Computed values

AlAuMgCa (No. 36) | DFT-r2SCAN | maximum ρλ over the transport axes 22.1 ×10⁻¹⁶ Ω m²
ZnTeI (No. 12) | r2SCAN+rVV10 | avg. Bader charge (Zn) 0.68 e | avg. Bader charge (Te) -0.24 e | avg. Bader charge (I) -0.44 e
LiCuNp2O2Te2 (P-4m2) | DFT-r2SCAN | m<sub>e</sub>* in the ab plane 2.7 m0 | electron effective mass along c 3.1 m0
C<sub>10</sub>H<sub>16</sub>ClCuN<sub>4</sub>S<sub>2</sub> (No. 15) | r2SCAN+SOC | VB spin splitting 0.00 meV | valence-band spin-splitting coefficient α 0.00 eV Å | conduction-electron spin splitting 0.00 meV | linear spin-splitting coefficient of the conduction band 0.00 eV Å
Pd<sub>2</sub>Pr<sub>2</sub>O<sub>5</sub> (No. 84) | DFT-r2SCAN | hole eff. mass (ab plane) 7.4 m0 | m*<sub>h</sub>,∥c 3.6 m0
LuKCs<sub>2</sub>Sb<sub>2</sub> (No. 72) | r2SCAN+rVV10 | V<sub>zz</sub>(Cs) 4.42 ×10²¹ V/m² | quadrupole asymmetry parameter for cesium 0.85 | magnitude of the Cs quadrupole coupling constant 0.367 MHz | max. NQR freq. (Cs) 0.072 MHz | V<sub>zz</sub>(K) -2.77 ×10²¹ V/m² | quadrupole asymmetry parameter for potassium 0.32
Ba2GdCmO6 (Fm-3m), 155Gd Mössbauer spectrum | DFT-r2SCAN | Gd Mössbauer isomer shift with respect to a source in SmPd<sub>3</sub> 0.30 mm/s | signed quadrupole coupling constant (QCC) of Gd 2.60 mm/s | V<sub>zz</sub>(Gd) 5.90 ×10²¹ V/m² | quadrupole asymmetry parameter for gadolinium 0.00
Au<sub>2</sub>SrO<sub>4</sub> (No. 88) | GW (G0W0@r2SCAN) | theoretical band gap 3.32 eV